Calculated properties

Cs3Bi in P63/mmc, on the lattice of Fr3Bi / mBEEF / calculated direct band gap 0.357 eV
HfZrIr2Co2Pb2 in P-4m2, #115 / r2SCAN (remark: doubtful: it relaxed to a cell whose proportions differ from the given one's by over 8%) / net spin moment 0.5 μ_B/atom